DFT results

Calculations on AlNO₄ (100) (I4̄, no. 82) (9.2 Å film) with SevenNet-l3i5 (machine-learned potential) yield a surface energy γ of -0.7 J/m^2.